First-principles data

r2SCAN meta-GGA predicts that TiIn₂MgO₆ (No. 146) has a K0 of 164 GPa.

r²SCAN+rVV10 gives La₅Te₄S (No. 139) a R at λ = 450 nm of 15 %, a R at λ = 550 nm of 19 %, a R at λ = 633 nm of 23 % and a R at λ = 650 nm of 25 %.

r2SCAN meta-GGA predicts that Ti₄GeAsN₂ (No. 187) has an interband ε2 averaged over 800–2500 nm of 39.

r2SCAN meta-GGA gives Ag₂Mg₆Y (No. 123) an unscreened Drude plasma energy of 6.25 eV, a minimum unscreened ħω_p over polarizations of 5.47 eV, a lowest plasmon energy of 10.60 eV, a plasmonic quality factor −ε1/ε2 at 633 nm of 1.0, an opaque-surface solar absorptance α_sol of 20 % and a daylight transmission at 10 nm thickness of 21 %.